DFT results

formula; case; method; remark; smallest H-N spacing around the H solute [Å]; Bader partial charge of the H impurity atom [e]; V_Vor(H solute) [Å^3]
H_i at the tetragonal MoSi2(110)/N-terminated WC-type TaN(0001) coincidence-lattice interface; most stable site, one solute atom per 0.71 nm², matched at 4:9 surface cells, rotated by 0.1°, TaN strained by 2.8% and 2.5%; r2SCAN; an idealized interface, with no sites tried inside the TaN; 1.02; 0.37; 14.0
interstitial H at the coincidence interface of Si-terminated CoSi2(111) with N-terminated wurtzite AlN(000-1); most stable site, one solute atom per 1.10 nm², matched at 9:13 surface cells, rotated by 13.9°, AlN strained by 0.7% and 0.7%; r2SCAN; an idealized interface, with no sites tried inside the AlN; 1.03; 0.37; 11.8